- In3Ga3As5Sb [Cm], +2.25% strain applied along the [010] axis: DFT-LDA strain energy E_s 3.465 meV/atom, uniaxial stress (+ tensile, − compressive) 1.875 GPa
- TaNbSi [P3m1]: PET-OMAD-S (machine-learned potential) bulk modulus 167 GPa
- KScHf2O6 [Amm2]: r²SCAN ρ_calc 6.474 g cm⁻³, mean nearest-neighbour (NN) spacing 2.084 angstrom, lattice parameter a 8.162 angstrom, lattice parameter b 5.675 angstrom, lattice constant c 5.949 angstrom, mean distance between the hafnium site and the 6 closest atoms 2.078 angstrom
- GeSSe [C2/m]: PBE+D3(BJ) E_f -0.2 eV/atom
- Mn2GaAl2Ge [P4mm]: GGA-PBE D(E) averaged from about 0.2 eV below to about 0.2 eV above E_F 0.299 states/eV per atom, spin polarisation in the vicinity of the Fermi level -6.54 %, highest spin moment of any atom 2.001 Bohr magnetons
- ScZnAlO4 [R3m], (0001) plane strained biaxially by -1%: GGA-PBEsol lowest zone-centre optic mode frequency (negative when imaginary) 105.7 cm⁻¹
- Cu2ZnHfSe4 [I-4], -2% uniaxial strain along [001]: GGA-PBEsol (remark: doubtful) hole effective mass (harmonic mean over directions) 0.634 m_0
- cubic diamond (carbon): r²SCAN calculated min. direct gap 5.874 eV [experiment: smallest direct gap = 7.3 eV (diamond, Γ25'v to Γ15c)]